r²SCAN predicts that an O atom (bonded to 2 In and 1 Zn; 3.49 Å from the defect) at interstitial H (charge -1; as a hydroxyl; nearest metals Zn at 2.5 Å, In at 2.7 Å, In at 2.7 Å, Zn at 3.1 Å and In at 3.3 Å) in low-density non-crystalline InGaZnO4 (mass density 5.24 g/cm³) (remark: such values missed their lab check; a learned potential made the glass; it may ionize in a larger cell; metals trap two of the electrons, and in HSE06 such forms are almost never as stable as charge +1; includes a lasting rearrangement of the glass) has a nuclear quadrupole coupling constant C_Q of ¹⁷O of 5.84 MHz and an asymmetry η_Q of the quadrupole coupling tensor of 0.53.